Simulation summary

Q: What does GFN1-xTB (tight binding) give for Al2In2BP5 [Cm] (remark: doubtful: the cell and its end members may not have kept one structure)?
A: The formation energy referenced to the Cm phases of In4BP5 and Al4BP5 is -164.8 meV atom⁻¹.